Computed values

At the r2SCAN+rVV10 level, C8H12N2O6 in P21/c shows an enthalpy of formation of -0.56 eV per atom. At the r²SCAN level, Ba2Zn4Sn3Bi in P-4m2 shows a B_0 of 49 GPa. At the r²SCAN level, rhombohedral copper plutonium selenide (Cu₃PuSe₃) in R-3 shows an electron band mass of 17.00 mₑ. At the r2SCAN shifted to the HSE06 gap level, tetragonal rubidium potassium cadmium hydride (RbK₂CdH₅) in I4/mcm shows a direct absorption edge (α = 1 μm⁻¹) of 4.39 eV, a computed excess of the optical onset over the energy gap of 0.07 eV, a direct absorption edge (α = 10 μm⁻¹) of 5.09 eV, an α_dir(589 nm) of 0.00 per μm and a η_max of an ideal 0.5 μm thick solar cell (direct transitions only) of 0.0 %. At the r²SCAN level, monoclinic strontium palladium silicide (Sr₃Pd₃Si) in C2/m shows a d_NN(Pd–Si) of 2.42 Å, a d_NN(Pd–Pd) of 2.76 Å and a d_NN(Sr–Pd) of 3.03 Å. According to r2SCAN+rVV10, trigonal lithium silver iodide (Li₄AgI₅) in P3m1 has a n(Ag 4d) per atom summed over filled states of 9.9, an occupied Ag 4d band center relative to the valence band maximum of -2.85 eV, a n(I 5p) per atom summed over filled states of 5.6 and an occupied I 5p band center relative to the valence band maximum of -2.17 eV. At the HSE06 level, MgVP2O7 in P-1 shows a computed band-gap energy of 3.54 eV. At the r2SCAN+U+rVV10 level, Cs2WBr2Cl4 in I4/mmm shows a V_zz(Cs) of 3.17 ×10²¹ V/m², a (V_xx − V_yy)/V_zz at the Cs site of 0.00, a magnitude of C_Q(Cs) of 0.263 MHz, a maximum cesium nuclear quadrupole resonance (NQR) frequency of 0.056 MHz, a V_zz(W) of -22.8 ×10²¹ V/m² and a (V_xx − V_yy)/V_zz at the W site of 0.00. At the r²SCAN level, rhombohedral intermetallic CaSc₂Pd₄Ga in R-3m shows a n(Sc 3d) per atom summed over filled states of 1.7, a normalized first moment of the occupied Sc 3d projected density of states about E_F of -2.47 eV, a n(Pd 4d) per atom summed over filled states of 9.4, a normalized first moment of the occupied Pd 4d projected density of states about E_F of -3.42 eV, a n(Ga 4s) per atom summed over filled states of 1.2 and a normalized first moment of the occupied Ga 4s projected density of states about E_F of -6.90 eV. According to r²SCAN, orthorhombic intermetallic ZrTaRu in Cmcm has a R at λ = 450 nm of 55 %, a R at λ = 550 nm of 60 %, a R at λ = 633 nm of 61 % and a R at λ = 650 nm of 61 %. According to r2SCAN+rVV10, monoclinic Fr₄P₂S₆ in C2/m has an enthalpy of formation of -1.04 eV per atom. At the r2SCAN+U level, monoclinic LiFe(SO₄)₂ in P2₁ shows an enthalpy of formation of -1.75 eV per atom.